Simulation summary

## a-Si₃N₄ (4.3 F nm⁻², 4.3 NH nm⁻²), etch step ClF3(g) → ClF2 (on a further N) + F (on the site's own Si), with none of the surface's bonds parted (the first reaction of ClF3 near the Si-N back bond of (*N)SiF3; once the site has reacted with 2 HF), one Si whose initial neighbour distances are F 1.57, F 1.58, F 1.58, N 1.67 Å, in a 1.16 nm² cell
HSE06-D3(BJ)//r2SCAN+rVV10 results
remark: one patch of a glass that a learned potential made; one site of one small amorphous model; the surface is metastable, as it has a lower form
theoretical gap of the thin slab with its surface states (before the step): 5.07 eV
highest occupied level of the slab (before the step, relative to vacuum): -6.88 eV
lowest unoccupied level of the slab (before the step, relative to vacuum): -1.81 eV
theoretical gap of the thin slab with its surface states (at the transition state): 3.53 eV

## Cl:Si(001)-2×1, reaction P(SiH3)3(g) + Cl* → P(SiH3)2* + SiH3Cl(g) (exchange with a surface group; the two bonds swap partners) at a surface Si atom, A_cell = 2.36 nm²
r2SCAN+rVV10 results
remark: its k-points omit Γ, so the gap may be too wide
theoretical gap of the thin slab with its surface states (before the step): 1.84 eV
theoretical gap of the thin slab with its surface states (after the step, with any gaseous product gone): 1.82 eV

## hydroxylated α-cristobalite SiO₂(101) (single silanols, 4.9 OH/nm²), reaction O-H* + SnMe(NMe2)3 → O-SnMe(NMe2)2* + HNMe2 (first ligand exchange), A_cell = 1.63 nm²
HSE06-D3(BJ)//r2SCAN+rVV10 results
theoretical gap of the thin slab with its surface states (before the step): 7.75 eV
highest occupied level of the slab (before the step, relative to vacuum): -9.20 eV
lowest unoccupied level of the slab (before the step, relative to vacuum): -1.44 eV
theoretical gap of the thin slab with its surface states (at the transition state): 4.58 eV
theoretical gap of the thin slab with its surface states (after the step, with any gaseous product gone): 4.97 eV
highest occupied level of the slab (after the step, with any gaseous product gone, relative to vacuum): -5.91 eV